## thermal ALD of IrAl on Al/Ir-terminated IrAl(110) from IrCp(CO)2, then AlCl3, then H2, doses: 10 Pa for 2 s then 100 Pa for 10 s then 100 Pa for 10 s, with 5 s purges
a mean-field microkinetic model on optB88-vdW//rev-vdW-DF2 (worse than guessing on published processes) results
remark: this model missed its lab check; the model has no sink for the precursor's carbon, so any that stays limits growth; no growth of IrAl, with solid Al2O3 favoured; that may be false, as this functional puts deposition too far uphill
net Al growth per cycle (100 °C): -0.015 atoms/nm²

## thermal ALD of NiAl on Al-terminated NiAl(100) from Ni(CH2CHCH2)Cp, then AlH3(N(CH3)3), doses: 10 Pa for 2 s then 100 Pa for 10 s, with 5 s purges
a mean-field microkinetic model on optB88-vdW//rev-vdW-DF2 (worse than guessing on published processes) results
remark: this model missed its lab check; growth from the precursor alone may be false; the precursor already loosens a ligand as it lands; the model has no sink for the precursor's carbon, so any that stays limits growth; saturation is unsure, as dense layers rebuild the surface; the cycles deposit an excess of the co-reactant's metal, off the film's composition, with solid AlN favoured; the co-reactant alone keeps depositing its own metal
net Al growth per cycle (400 °C): 1.4e+06 atoms/nm²
net Ni growth per cycle (400 °C): 2.4 atoms/nm²

## Ni(tmeda)Cl₂/purge/AlH(CH₃)₂/purge thermal ALD process for Ni₂Al₃ on Ni₂Al₃(101̄1) (Al termination), doses: 10 Pa for 2 s then 100 Pa for 10 s, with 5 s purges, tmeda: tetramethylethylenediamine
a mean-field microkinetic model on RPBE//rev-vdW-DF2 (worse than guessing on published processes) results
remark: this model missed its lab check; the precursor already loosens a ligand as it lands; the model has no sink for the precursor's carbon, so any that stays limits growth; the precursor may be bound too weakly, as this method favours another spin; the cycles deposit an excess of the co-reactant's metal, with solid C favoured; the co-reactant alone keeps depositing its own metal; not yet steady
net Al growth per cycle (200 °C): 760 atoms/nm²
net Ni growth per cycle (200 °C): 0.0093 atoms/nm²

## thermal ALD of CuAl2 on Al/Cu-terminated θ-CuAl2(101) from Cu(hfac)(cod), then AlI3, then H2, doses: 10 Pa for 2 s then 100 Pa for 10 s then 100 Pa for 10 s, with 5 s purges, cod: 1,5-cyclooctadiene, hfac: hexafluoroacetylacetonate
a mean-field microkinetic model on RPBE//rev-vdW-DF2 (worse than guessing on published processes) results
remark: this model missed its lab check; the precursor already loosens a ligand as it lands; the model has no sink for the precursor's carbon, so any that stays limits growth; saturation is unsure, as dense layers rebuild the surface; no growth of CuAl2, with solid AlF3 favoured; that may be false, as this functional puts deposition too far uphill
net Al growth per cycle (300 °C): -0.053 atoms/nm²
net Cu growth per cycle (300 °C): -0.027 atoms/nm²

## thermal ALD of Al3Ti on Al-terminated Al3Ti(110) from Ti(CH3CH(CH3)O)4, then Al(N(CH3)2)3, then H2, doses: 10 Pa for 2 s then 100 Pa for 10 s then 100 Pa for 10 s, with 5 s purges
a mean-field microkinetic model on optB88-vdW//rev-vdW-DF2 (worse than guessing on published processes) results
remark: this model missed its lab check; the model has no sink for the precursor's carbon, so any that stays limits growth; saturation is unsure, as dense layers rebuild the surface; no growth of Al3Ti, with solid TiC favoured; that may be false, as this functional puts deposition too far uphill
net Al growth per cycle (100 °C): 0.00 atoms/nm²
net Ti growth per cycle (100 °C): 0.018 atoms/nm²
net Al growth per cycle (200 °C): 0.013 atoms/nm²
net Ti growth per cycle (200 °C): 0.0081 atoms/nm²

## thermal ALD of CuAl on Al/Cu-terminated η2-CuAl(001) (axes b < c < a) from Cu(hfac)2, then Al(CH3)3, then H2, doses: 10 Pa for 2 s then 100 Pa for 10 s then 100 Pa for 10 s, with 5 s purges, hfac: hexafluoroacetylacetonate
a mean-field microkinetic model on RPBE//rev-vdW-DF2 (worse than guessing on published processes) results
remark: this model missed its lab check; the precursor already loosens a ligand as it lands; the model has no sink for the precursor's carbon, so any that stays limits growth; saturation is unsure, as dense layers rebuild the surface; no growth of CuAl, with solid C favoured; that may be false, as this functional puts deposition too far uphill; the co-reactant alone keeps depositing its own metal; not yet steady
net Al growth per cycle (400 °C): 0.16 atoms/nm²
net Cu growth per cycle (400 °C): 0.00 atoms/nm²

## thermal ALD of ZrAl3 on Al-terminated D023-ZrAl3(110) from ZrF4, then Al(CH3)3, then H2, doses: 10 Pa for 2 s then 100 Pa for 10 s then 100 Pa for 10 s, with 5 s purges
a mean-field microkinetic model on RPBE//rev-vdW-DF2 (worse than guessing on published processes) results
remark: this model missed its lab check; saturation is unsure, as dense layers rebuild the surface; no growth of ZrAl3; that may be false, as this functional puts deposition too far uphill
net Al growth per cycle (100 °C): -0.0058 atoms/nm²
net Zr growth per cycle (100 °C): 0.00 atoms/nm²

## thermal atomic layer deposition of Al₃Ta on the aluminum-terminated (110) surface of Al₃Ta from Ta(N(CH₃)₂)5 followed by Al(C₂H₅)₃, doses: 10 Pa for 2 s then 100 Pa for 10 s, with 5 s purges
a mean-field microkinetic model on optB88-vdW//rev-vdW-DF2 (worse than guessing on published processes) results
remark: this model missed its lab check; the model has no sink for the precursor's carbon, so any that stays limits growth; the cycles deposit an excess of the co-reactant's metal, with solid AlN favoured; the co-reactant alone keeps depositing its own metal; not yet steady
net Al growth per cycle (200 °C): 15 atoms/nm²
net Ta growth per cycle (200 °C): 0.012 atoms/nm²